DFT results

1. Cr2HfN5Ti2 [R-3m]: DFT (PBEsol) (remark: not the ground state) volume 9.4 Å³/atom
2. C2GaKO6 [R-3]: RPA@r²SCAN energy of formation -1.77 eV/atom
3. Co4HfZr3 [Pmmm]: MACE-MPA-0 (machine-learned potential) shear modulus (Hill average) 36.63 GPa, Young's modulus (Hill average) 100.5 GPa, Poisson's ratio (Hill average) 0.372, longitudinal speed of sound in a polycrystal 4.507 km/s, transverse speed of sound in a polycrystal 2.033 km/s, elastic Debye temperature 270.3 K
4. C9H7N3OSe [P-1]: r²SCAN+D3(BJ) theoretical smallest direct gap 2.290 eV
5. alpha′-digallium trisulfide [Cc], [001]–[010] shear strain: +1.12%: DFT (PBEsol) energy relative to the unstrained cell 0.214 meV/atom, shear stress 0.283 GPa
6. Ag7Al [Fmmm]: OFR2 density of states within about 0.2 eV of the Fermi level 0.282 states/eV per atom
7. Al3AsGaSb3 [P3m1], -1% (10-10) biaxial strain: r2SCAN meta-GGA (remark: doubtful: the k-mesh, or the interpolation on it, may be too coarse) density of states within about 0.2 eV of the Fermi level 0.020 states/eV per atom
8. C5BCl2MnO5 [Fdd2], at 3 GPa: DFT-LDA theoretical band gap 3.61 eV
9. CoCr13Ir2 [P4/mmm]: r2SCAN meta-GGA (remark: doubtful) elastic constant C13 86.55 GPa, elastic constant C33 262.3 GPa, elastic constant C44 125.6 GPa, largest spin moment on one atom 2.688 μB, Poisson's ratio (Hill average) 0.198, longitudinal speed of sound in a polycrystal 5.713 km/s
10. AgAs2AuEu2 [P-6m2], [1-100] axis strained uniaxially by +3%: MACE-MPA-0 (machine-learned potential) volume 24.4 Å³/atom
11. Ga4MnRh2 [P4/mmm]: DFT-LDA density of states within about 0.4 eV of the Fermi level 0.541 states/eV per atom, largest spin moment on one atom 2.071 μB
12. BiCsHgNa [R3m]: optB86b-vdW (remark: doubtful: it includes the strain energy of another functional's geometry) energy of formation -0.27 eV/atom
13. BaPb2Zn [I4/mmm]: r2SCAN meta-GGA volume 30.1 Å³/atom
14. F2O6P2Si [P-3]: HSE06+BSE binding energy of the lowest direct exciton 1.295 eV, energy of the lowest bright exciton 7.826 eV, refractive index at 589 nm with excitons 1.610
15. Cr4Ta5 [I4/mmm]: SevenNet-0 (machine-learned potential) lowest optical phonon at the zone centre (negative if imaginary) 56.12 cm⁻¹
16. As2O2Te [I4/mmm]: HSE06 hybrid DFT energy of formation -0.24 eV/atom